First-principles data

formula  space group  case  method  remark  vacancy-induced change in total magnetic moment [Bohr magnetons]
Cr2 Fe1 Li3 O6  C2/m, no. 12  neutral vacant O site  r2SCAN+U  -  2
Ho2Os2Al  Immm  neutral Al vacancy  r²SCAN  4f moments left out  0.00
Co2In2GeO8  C2/m  neutral O vacancy  r²SCAN  -  0.00
HfTi3N4  Pm-3m  neutral N vacancy  r²SCAN  -  0.00
As1 In1 Te3  R3m, no. 160  neutral vacant As site  r2SCAN+rVV10  -  0.00
LaRhGe  P21/c  neutral La vacancy  r²SCAN  -  0.00
Bi1 P3 Sn2 Zn2  C2, no. 5  neutral vacant Zn site  r2SCAN+rVV10  -  0.00
Tb2PbTe  I41/amd  neutral Te vacancy  r2SCANh  4f moments left out  0.00